Calculated properties

compound & symmetry & case & functional & remark & result \\
\hline
regular silicon–oxygen bond near the interface of SiO$_2$ on Si$_{0.5}$Ge$_{0.5}$(001) strained to silicon & - & 0.8 Å into the amorphous SiO2 from interface 1, total charge 0, reaction: among the atoms of Si-O + H2O, a step that breaks O-H and forms Si-O, Si-O and O-H & DFT-r2SCAN & one path at one site in one model; not checked against measurements & energy of the initial state with respect to the neutral site plus free H$_2$O -0.28 eV; final-state energy relative to the isolated neutral site and gas-phase H$_2$O 1.07 eV \\
bilayer of a-ZrO$_2$ on top of a-Al$_2$O$_3$ & - & interstitial H (charge -1; 4.0 Å into the amorphous ZrO2 from the interface; nearest its centre are H at 0.0 Å, Zr at 2.1 Å and Zr at 2.2 Å) in a stack & PBEsol on HSE06 geometries & atoms' shifts narrowly missed their lab check; one small model of the interface; includes a wider rearrangement of the stack & defect-induced initial-state ΔE$_B$(Zr 3d) for one atom at a distance of 2.1 Å from the defect center -0.06 eV; defect-induced initial-state ΔE$_B$(Zr 3d) for one atom at a distance of 2.2 Å from the defect center -0.33 eV; defect-induced initial-state O 1s binding-energy shift for one atom 2.3 Å from the defect center (lower-valued of 2 site types at that distance) -0.27 eV; defect-induced O 1s XPS binding energy shift in the initial-state approximation for the one atom of the higher-valued of 2 types located 2.3 Å from the center of the defect 0.12 eV; defect-induced initial-state ΔE$_B$(O 1s) for one atom at a distance of 2.4 Å from the defect center -0.26 eV; defect-induced initial-state O 1s binding-energy shift for one atom 2.5 Å from the defect center (lower-valued of 2 site types at that distance) -0.13 eV \\
crystalline GaAs (F-43m) containing 6.25 Ca_Ga impurities per hundred Ga sites (1.4×10²¹ cm⁻³) & - & periodic dopants in the neutral charge state, lattice vectors of the r2SCAN-relaxed undoped host, spin-orbit effects omitted & TASK on r2SCAN geometries & not checked against measurements; the mass is rough, as the band is strongly mixed & v$_{doped}$/v$_{undoped}$ (band velocity at the Fermi surface, supercell folding corrected) 0.62 \\
interstitial N$_2$ in amorphous InGaZnO_x (In:Ga:Zn = 2:1:2) & - & - & DFT-HSE06 & a learned potential made the glass; not checked against measurements; a lower hop is often missed; one hop doesn't show how mobile it is & σ of the lowest single-hop migration energy E$_m$ of N$_2$ over void-adjacent sites (q = 0) 0.68 eV \\
wurtzite gallium nitride & P6$_3$mc, #186 & Fe$_{\mathrm{Ga}}$-V$_{\mathrm{Ga}}$, total magnetic moment 5 μB for q = -1 and 6 μB for q = -2 & DD-r2SCAN & may be a broken-symmetry spin state; the spin is unsure; such values missed their lab check & 0 K emission peak width (FWHM) for capture of a CBM electron by the -1 charge state 0.40 eV; spectral width of the emission at T = 0 K (h⁺ capture, initial q = -2) 0.38 eV \\
an adlayer of MeCp on Rh(100) & - & 1.82 nm² cell & RPBE//rev-vdW-DF2 & not checked against measurements; a forced packing, past saturation & mean reaction energy per adsorbate for forming the adlayer from CH$_4$(g) and H$_2$(g), at 3.3 nm⁻² 7.07 eV \\
a-InGaZnO (In:Ga:Zn = 3:2:1) & - & O atom (bonded to 3 In and 1 Zn; 2.79 Å from the defect) at an O vacancy with one H 2.4 Å away (charge -1; as H on metal; the missing O was bonded to 1 In, 1 Ga and 2 Zn; the metals nearest to the vacant site are In at 1.7 Å, In at 1.9 Å, Ga at 2.5 Å, In at 2.5 Å and In at 3.4 Å) & DFT-r2SCAN & not checked against measurements; a learned potential made the glass; it may ionize in a larger cell; metals trap two of the electrons, and in HSE06 such forms are almost never as stable as charge +1; without the cell's charged background, about 0.2 eV higher per unit of positive charge; with the core hole its sign may differ & initial-state O 1s core-level binding energy shift relative to the O average in the defect-free film -0.16 eV; initial-state ΔBE(O 1s) vs. the same atom without the defect -0.19 eV \\
single Pd adatom on a MoTe$_2$ monolayer & - & without surface reaction & rev-vdW-DF2 & the same calculation in r2SCAN+rVV10 missed its lab check & −E$_{ads}$, relative to the free atom (positive for stable adsorption) 2.52 eV \\
reactant-side complex (gas-phase protolysis, BBr$_3$ + CH$_3$CH(CH$_3$)OH → BBr$_2$OCH(CH$_3$)$_2$ + HBr) & - & multiplicity: singlet & ωB97X-D3(BJ) & - & B–Br distance (bond broken in the reaction) 1.98 Å; Mayer bond order (MBO) of the B–Br bond cleaved during the reaction 1.18; H–O distance (bond broken in the reaction) 0.97 Å; Mayer bond order (MBO) of the H–O bond cleaved during the reaction 0.89; distance between the B and O atoms that become bonded in the reaction 1.57 Å; Mayer bond order (MBO) of the B–O bond created during the reaction 0.78 \\
diffusion of the interstitial C along the coincidence interface of Al-terminated θ-CuAl2(001) with TiN(001) & - & matched at 1:4 surface cells, rotated by 0°, TiN strained by 0.3% and 0.3% & DFT-r2SCAN & this method missed its lab check; an idealized interface & E$_{seg}$ relative to the same defect in bulk CuAl$_2$ (negative = bound) 0.11 eV \\
an N vacancy near the interface of Al2SiO5 on GaN(0001) & - & 0.8 Å into the GaN from interface 2, the N face, (000-1), of GaN against Al2SiO5, total charge +2, reaction: H in the N vacancy → the vacancy + H on a nearby anion & HISS & one path at one site in one model; may include a change elsewhere in the stack; not checked against measurements & barrier for the forward reaction 2.39 eV; activation energy for the reverse reaction, E$_a$,r 0.57 eV; total-energy change from initial to final state 1.81 eV \\
α-cristobalite SiO2(101) with 4.9 single silanols per nm² & - & C atom (in C6H21HfN3O4Ta; bonded to 3 H and N; one of 6 alike) of the adsorbed product of the step Ta-O-H* + Hf(NMe2)4 → Ta-O-Hf(NMe2)3* + HNMe2 (earlier: TaCl5 binds at O-H and loses Cl as HCl, then H2O replaces the grafted group's Cl with OH, releasing HCl (four times)), coverage 0.61 per nm² & r2SCAN ΔSCF on r2SCAN+rVV10 geometries & not checked against measurements; the product may have lower forms & core-level C 1s binding-energy shift relative to C bonded to 3 H and N in gaseous Hf(NMe2)4, a mean over 8 such atoms -0.31 eV; initial-state C 1s chemical shift relative to C bonded to 3 H and N in gaseous Hf(NMe2)4, averaged over 8 such sites 0.58 eV; ΔE$_{FS}$ for C 1s relative to C bonded to 3 H and N in gaseous Hf(NMe2)4, mean of 8 such atoms -0.89 eV \\
Ta & Im-3m & free-standing 1.54 nm diameter [110] nanowire, 48 atoms per repeat & RPBE on rescaled r2SCAN geometries & functionals differ widely on its moments & DOS at E$_F$ 1.43 states/(eV atom) \\
the aqueous cleavage of the Si-N bond of Si(NH2)F2-NHSiH3 (a cluster model of silicon nitride) by HO2⁻ (keeping its O-O bond) & - & 3 further explicit waters, etchant at 1 mol/L, associative path & DLPNO-CCSD(T)/CBS//B3LYP-D4 plus ωB97M-V/SMD solvation & this method missed its lab check; ωB97M-V's Si-N barriers are far below those from measured etch rates & overall free-energy barrier ΔG‡ (25 °C, largest climb from the reactants or any earlier minimum) 43.1 kJ/mol; log10 of the per-bond transition state theory rate in s⁻¹ at 25 °C in 1 M etchant 5.2 \\
amorphous In-Ga-Zn oxide (In:Ga:Zn = 3:1:1) & - & In atom (bonded to 4 O; to 5 O without the defect; 2.72 Å from the defect) at an O vacancy (charge +2; the missing O was bonded to 4 In; nearest metals In at 2.2 Å, In at 2.5 Å, In at 2.6 Å, In at 2.7 Å and In at 3.1 Å) & DFT-r2SCAN & such values missed their lab check, which had only other elements; a learned potential made the glass & C_Q (e²qQ/h) of ¹¹⁵In -194 MHz; EFG tensor asymmetry 0.38 \\
clean Ru(0001) & - & surface Ru atom (bonded to 9 Ru, and to 2 C and 2 Co of the adsorbate; 0.2 Å above the adsorbate-free surface's top heavy atom) beside intact adsorbed dicobalt hexacarbonyl tert-butylacetylene, adsorbate coverage of 0.63 per nm² & PBEsol ΔSCF on r2SCAN+rVV10 geometries & its lab check passed, but had no case like this; partly dissociated, with a bond stretched by over 18% & E$_B$(Ru 3d5/2) (E$_F$ = 0, calibrated to one experimental line) 279.87 eV; Ru 3d5/2 BE shift from the substrate signal -0.13 eV \\
Ga$_2$O$_3$ (amorphous) & - & O atom (bonded to 3 Ga; 3.76 Å from the defect) at an O vacancy holding one H (charge -1; as H on metal; the missing O was bonded to 3 Ga; nearest metals Ga at 1.9 Å, Ga at 1.9 Å, Ga at 2.0 Å, Ga at 2.6 Å and Ga at 3.2 Å) & HSE06 on r2SCAN geometries & such values missed their lab check; a learned potential made the glass; metals trap two of the electrons & ¹⁷O QCC (C_Q) 4.69 MHz \\
the reaction SiH2Cl2* → SiHCl2* + H* on Si-terminated MnP-type RhSi(011) (axes b < a < c) precovered with 4.4 PF3 per nm² & - & 1.58 nm² cell & rev-vdW-DF2 & not checked against measurements & ΔE of reaction with adsorbates at infinite separation -0.13 eV \\
one adsorbed F atom on the bare (110) surface of NiAl & - & - & rev-vdW-DF2 & the same calculation in r2SCAN+rVV10 missed its lab check on barriers & adatom migration barrier for hopping in the most favorable direction 0.092 eV; hopping diffusion barrier E$_{hop}$ along the next-easiest direction after the easiest 1.001 eV \\
ZrN (zirconium nitride) & Fm-3m, #225 & Mo dopant at an Zr lattice site, cation-plane coherent TB on (111), & PBEsol on r2SCAN geometries & not checked against measurements; the reference site may not be converged & segregation energy at the site closest to the fault plane (negative = bound) 0.143 eV; E$_{seg}$ at the most stable site near the fault, negative for binding 0.060 eV \\
hydroxylated (-111) surface of monoclinic ZrO$_2$ with 4.5 bridging OH groups per nm² & - & O atom (in C12H10Co2O6; bonded to C, and to Zr of the surface) of reacted dicobalt hexacarbonyl tert-butylacetylene (rearranged), adsorbate coverage of 0.75 per nm² & r2SCAN on r2SCAN+rVV10 geometries & other products may be lower & initial-state Bader charge of O (no core hole) -1.22 e; Bader atomic charge q(O) in the core-hole final state, hole charge counted -0.76 e; screening electrons gained by the adsorbate with the core hole (Bader count, which overstates charge transfer) 0.17 \\
single V adatom on a MoSe$_2$ monolayer & - & - & DFT-PBEsol & the same calculation in r2SCAN+rVV10 missed its lab check on metal adatoms; a closer site of lower spin may have been missed & E$_{ad}$, free-atom reference (negative for exothermic adsorption) -2.419 eV \\
180° domain wall on (010) in polar orthorhombic (Pca21) Zr$_{0.806}$Ti$_{0.194}$O$_2$ & - & wall type with unswitched tetragonal distortion and zero relative shift of the polar layers, one random distribution of the cations, 216 sites in the model & HSE06 on r2SCAN+rVV10 geometries & not checked against measurements; the walls aren't all flat & DW energy 41 mJ/m² \\
a-InGaZnO (In:Ga:Zn = 1:3:6) & - & Zn atom (bonded to 4 O; 3.09 Å from the defect) at an O vacancy (charge +2; the missing O was bonded to 4 Zn; nearest metals Zn at 2.4 Å, Zn at 2.8 Å, Zn at 3.0 Å, Zn at 3.1 Å and Ga at 3.6 Å) & DFT-r2SCAN & such values missed their lab check; a learned potential made the glass; includes a lasting rearrangement of the glass & electric quadrupole interaction constant C_Q(⁶⁷Zn) 25.3 MHz; EFG tensor asymmetry 0.60 \\